Compound; Symmetry; System; Functional; Remark; Result; experimental value
intermetallic Sc₂Ni₂Zn; -; (010)-oriented slab, thickness: approx. 8 Å, indexing: ordered cell, substitution: Co for outermost Ni; HSE06; -; work function 3.63 eV; -
IrTe₅ (iridium telluride); #12; (010) surface, 4.1 Å thick film; r2SCAN+SOC; doubtful; D(E) averaged from about 0.2 eV below to about 0.2 eV above EF 0.318 states/eV per atom; -
NaGaSe₂ (sodium gallium selenide); #122; -; PBEsol; -; "harmonic average of the effective mass of holes over crystal directions 0.454 m₀; elastic stiffness coefficient c11 63.82 GPa; elastic stiffness coefficient c12 26.03 GPa; elastic stiffness coefficient c13 26.21 GPa; elastic stiffness coefficient c33 24.15 GPa; elastic stiffness coefficient c44 16.06 GPa"; -
intermetallic Mg₃RuRh₂Sn₃; #189; (101̄0) surface, 13.0 Å thick film; HSE06; -; work function 4.27 eV; -
dichromium carbide; #166; P at the C position, with 8.33% phosphorus; MS-B86bl; -; D(E) averaged from about 0.4 eV below to about 0.4 eV above EF 0.852 states/eV per atom; -
intermetallic CsRbAu₂; #38; -; HSEsol+SOC; -; theoretical E_gap 0.18 eV; -
intermetallic SrAl₁₂; #12; Zn at the Al position (site 3 of 3), 1/24 substitution; HSE06; -; energy of substitution -0.02 eV; -
molybdenum phosphide; #194; neutral Mo vacancy defect, 36-atom supercell at +1% equibiaxial strain parallel to (0001), P-rich growth conditions; PBEsol; -; E_form 0.51 eV; -
cubic yttrium oxide; #206; Na at the Y position (site 1 of 2), 1/16 substitution; LDA; -; "total magnetic moment per cell 1.992 μB; maximum spin magnetic moment on a single atom 0.146 μB"; -
intermetallic Ca₂Pd₃Bi; #166; neutral H at an interstitial site, 24-atom supercell, elemental reference states; rev-vdW-DF2; doubtful: it includes the strain energy of another functional's geometry; E_form -0.10 eV; -
AgAu3O6; P1; -; PBEsol; -; atomic volume 13.0 Å³/atom; -
intermetallic BaRhCu₂; -; (112̄0)-oriented slab, ~8 Å thick, indexed on the ordered crystal's axes; HSE06; -; D(E) averaged from about 0.2 eV below to about 0.2 eV above EF 0.372 states/eV per atom; -
B2NP; Pmn21; -; PBEsol; -; bulk modulus B0 228 GPa; -
Ga₈N₂AsP₃Sb₂; #5; -; HSEsol; doubtful: it includes the strain energy of another functional's geometry; ΔH_mix relative to Ga₄NAs₂Sb (I4̄2m) and Ga₄NP₂Sb (I4̄2m) -0.187 meV/atom; -
Y₃NiAl₃Ge₂ (yttrium nickel aluminum germanide); #189; -; PBEsol; -; enthalpy of formation -0.80 eV atom⁻¹; -
W₂P₃ (tungsten phosphide); #12; (100) surface, 10.4 Å thick film; HSE06; doubtful: it includes the strain energy of another functional's geometry; surface energy γ 1.19 J m-2; -
Ba₂TeH₂; #139; -; vdW-DF3-opt2; doubtful; harmonic average of the effective mass of holes over crystal directions 0.802 m₀; -
intermetallic TaNbMoMn; #99; (110) surface, 13.2 Å thick film; HISS; doubtful: the cells may be in different spin or electronic states, so their differences needn't come from the stated change; D(E) averaged from about 0.2 eV below to about 0.2 eV above EF 0.588 states/eV per atom; -
PdGeS; #29; neutral S vacancy defect, 24 atoms per supercell; TM; -; theoretical energy gap between occupied and unoccupied states 0.000 eV; -
LaRuIrP₂ (lanthanum ruthenium iridium phosphide); #129; (100) surface, 6.3 Å thick film; HSE06; -; D(E) averaged from about 0.2 eV below to about 0.2 eV above EF 0.522 states/eV per atom; -
intermetallic Rh₂Co₅Ni; #160; (112̄0) surface, 6.4 Å thick film; PBEsol; -; surface energy γ 2.63 J m-2; -
intermetallic Co₁₂Ni₃Pd; #187; -; EAM (force field); -; Debye temperature from elastic wave velocities 396.5 K; -
barium titanate; #12; (100) surface, 12.9 Å thick film; PBEsol; -; electron affinity χ 1.73 eV; BaTiO3 (phase not stated): electron affinity = 3.82 eV (conduction band minimum relative to vacuum)
SmB₂C₂; #127; (101) surface, 7.6 Å thick film; PBEsol; -; theoretical E_gap 0.00 eV; -